Calculated properties

Experiment gives InN (P63mc) an electron affinity of 5.8 eV (approximate). GGA-PBEsol predicts that the (110) surface of InN in F-43m (5.3 Å film) has an electron affinity of 4.6 eV.
DFT-LDA predicts that an isolated sheet of monoclinic ordered W0.75Mo0.25S2 in Cm, #8 (1 layer) has an electron affinity of 4.2 eV.
r²SCAN predicts that a (100)-oriented orthorhombic In3P2As surface in Imm2, #44 (6.3 Å film) has an electron affinity of 4.5 eV.
vdW-DF-cx predicts that the (010) surface of MgZn3O4 in Cm (4.9 Å film) has an electron affinity of 3.7 eV.
GGA-PBEsol gives a (11-20)-oriented rhombohedral SiC3 surface in R3m, #160 (5.6 Å film) an electron affinity of 4.7 eV.
GGA-PBEsol gives the (11-20) surface of Al2NP in R3m (5.2 Å film) an electron affinity of 4.4 eV.
GGA-PBE predicts that a (110)-oriented tetragonal ordered Sc0.5Al0.5N surface in P4/mmm, #123 (8.7 Å film) has an electron affinity of 2.2 eV.
PBEsol+D3(BJ) predicts that an isolated sheet of monoclinic Sb2SeSTe in P2/m, #10 (3 layers) has an electron affinity of 4.8 eV.
When CuInS2 (chalcopyrite, I-42d) is measured, the electron affinity is 4.04 eV. GGA-PBE gives the (110) surface of chalcopyrite CuInS2 in I-42d (3.9 Å film) an electron affinity of 4.1 eV.
r²SCAN predicts that a (001)-oriented slab of MgO (about 8 Å thick) has an electron affinity of 1.2 eV.
SCAN gives a (010)-oriented orthorhombic InI surface in Cmcm, #63 (12.4 Å film) an electron affinity of 3.0 eV.
PBE0@PBE predicts that a sheet of SnGeSe2 in Pmc21 (3 layers) (remark: doubtful) has an electron affinity of 3.7 eV.
Experimentally, ZrO2 (phase not stated) has an electron affinity of 2.4 eV. HSE gives the (110) surface of anatase-type ZrO2 in I41/amd (7.1 Å film) an electron affinity of 2.2 eV.
PBE+D3 gives an isolated sheet of rhombohedral Sb2SeTe2 in R3m, #160 (3 layers) (remark: doubtful) an electron affinity of 4.0 eV.
DFT-LDA gives a (100)-oriented monoclinic Sb2BiBrI2 surface in P2_1, #4 (8.7 Å film) an electron affinity of 4.5 eV.
DFT-LDA gives an isolated sheet of trigonal WSSe in P-3m1, #164 (3 layers) (remark: doubtful) an electron affinity of 4.5 eV.
r²SCAN gives a (11-20)-oriented slab of GeTe (about 13 Å thick, with Sn for the outermost Ge) an electron affinity of 3.9 eV.
HSE06@PBE gives a (010)-oriented orthorhombic Cd3S2Se surface in Imm2, #44 (6.3 Å film) an electron affinity of 3.9 eV.
HSE06@PBE gives an isolated sheet of rhombohedral BiAsSe2Te in R3m, #160 (1 layer) (remark: doubtful) an electron affinity of 4.5 eV.
r2SCAN+rVV10 predicts that a (010)-oriented orthorhombic GeZrO4 surface in Cmmm, #65 (13.4 Å film) has an electron affinity of 5.9 eV.
r2SCAN+rVV10 gives an isolated sheet of monoclinic ordered W0.5Mo0.5S1.5Te0.5 in Pm, #6 (1 layer) (remark: doubtful) an electron affinity of 4.4 eV.
optB88-vdW predicts that an isolated sheet of monoclinic AlB3P4 in C2/m, #12 (2 layers) has an electron affinity of 5.2 eV.
DFT-LDA gives a (11-20)-oriented trigonal ordered Ge0.25Si0.75 surface in P3m1, #156 (3.9 Å film, hydrogen-capped) an electron affinity of 2.8 eV.
GGA-PBEsol gives an isolated sheet of trigonal Ge2SbBiSe5 in P3m1, #156 (1 layer) (remark: doubtful) an electron affinity of 4.8 eV.
GGA-PBE predicts that the (010) surface of CdZnO2 in Cm (6.8 Å film) has an electron affinity of 4.9 eV.
HSE06@PBE gives an isolated sheet of tetragonal SnPbO2 in P4/nmm, #129 (4 layers) an electron affinity of 3.7 eV.
r²SCAN gives the (010) surface of Sr3P4 in Fdd2 (4.3 Å film) an electron affinity of 1.7 eV.
HSEsol gives a (001)-oriented rock-salt MgTe surface (17.9 Å film) an electron affinity of 4.2 eV.
GGA-PBE predicts that a (110)-oriented tetragonal ordered InP0.5As0.5 surface in I-42d, #122 (4.3 Å film) has an electron affinity of 3.6 eV.
r²SCAN predicts that an isolated sheet of rhombohedral GeSb2Se4 in R3m, #160 (1 layer) (remark: doubtful) has an electron affinity of 5.5 eV.
PBE0 predicts that a (110)-oriented rutile MgF2 surface in P4_2/mnm, #136 (13.1 Å film) has an electron affinity of 2.0 eV.
HSEsol gives a (100)-oriented orthorhombic TiSiO4 surface in Cmmm, #65 (12.6 Å film) an electron affinity of 6.0 eV.